PbCu2MnCl6 (R-3) / r²SCAN+U / mean electron mass 0.74 m_e